Simulation summary

Boltzmann equation in r²SCAN+U gives monoclinic MoMnSr$_2$O$_6$ a κ$_C$/(κ$_P$ + κ$_C$) at T = 300 K (r2SCAN+U phonon BTE) of 21.09 % and a mean relative phonon linewidth at 300 K (r2SCAN+U) of 3.9 %.

Boltzmann equation in r²SCAN+U gives CaV$_2$O$_9$P$_2$ in Pnma, No. 62 a κ$_C$/(κ$_P$ + κ$_C$) at T = 300 K (r2SCAN+U phonon BTE) of 35.33 % and a mean relative phonon linewidth at 300 K (r2SCAN+U) of 3.6 %.